At the DFT (LDA) level, lead replacing sodium in NaIO2F2 in Cmcm (1 in 4) shows a calculated widest gap in the density of states around E_F of 2.271 eV and a calculated E_gap (HOMO-LUMO) of 0.000 eV.
According to DFT-HSE06, K2MnPI in Ima2 (remark: not the ground state) has a calculated widest gap in the density of states around E_F of 1.516 eV, a calculated E_gap (HOMO-LUMO) of 1.516 eV and a highest spin magnetic moment among all atomic sites of 4.237 μ_B.
At the PET-OMAD-S (machine-learned potential) level, a WP2(010) slab in Cmc2_1 (16.7 Å film) shows a surface energy σ of 1.45 J m⁻².
According to DFT-r2SCAN, hafnium replacing potassium in KCu4Se3 in P4/mmm (1 in 4) (remark: doubtful: two programs disagree under PBEsol) has a cell length c of 9.643 Å.